First-principles data

NiPdGe2 [P21/m, monoclinic], -2.25% strain applied along the [010] axis / PBEsol / lattice constant a: 5.572 Å / unit-cell edge length b: 3.430 Å / lattice parameter c: 6.055 Å / density ρ: 8.909 g/cm3 / avg. NN distance r_NN: 2.388 Å / shortest Pd–X distance (X in the first shell): 2.490 Å
GaAl7N8 [Pmm2], +1.5% uniaxial strain along [001] / HSE06@PBE / calculated lowest direct band-gap energy E_dir: 4.564 eV
ZnCdS2 [R3m, rhombohedral], -1.5% biaxial strain in (10-10), no Poisson relaxation / PBEsol / calculated band gap: 1.32 eV
Cu [Fm-3m] / PBE / density ρ: 8.747 g/cm3 / avg. NN distance r_NN: 2.574 Å / lattice constant a: 3.641 Å / shortest Cu nearest-neighbor distance: 2.574 Å; vs observed: density 8.96 g/cm³ (cubic, 298 K), a = 3.61 Å (fcc, 298 K)
NiRu3Si8 [Cmmm, orthorhombic] / PBE (remark: doubtful: it includes the strain energy of another functional's geometry) / formation energy per atom: -0.29 eV/atom
ZrSSe [C2/m, monoclinic], using the SnSSe cell parameters / rev-vdW-DF2 (remark: doubtful) / electron effective mass m*: 0.62 mₑ
Zn2CuNi [Pmmm, orthorhombic], (010) in-plane biaxial strain of +1.2% / vdW-DF-cx / mean atomic volume: 12.0 Å³ per atom
MoW3Se12 [P4, tetragonal] / PET-MAD-S 1.6 (machine-learned potential) / lowest optical phonon frequency at Γ (imaginary shown as negative): -43.82 cm⁻¹